{"compound": "hydroxylated bixbyite Y2O3(111), with 3.1 bridging OH per nm², after adsorbing 3.1 HCl per nm²", "system": "1.94 nm² cell", "method": "r2SCAN+rVV10", "remark": "a rebuilt layer, which a real surface needn't reach", "number of broken back bonds per cell": 4}
{"compound": "Ge(110), with one H on each top Ge atom, after adsorbing 4.4 O per nm²", "system": "1.36 nm² cell", "method": "r2SCAN+rVV10", "number of broken back bonds per cell": 0}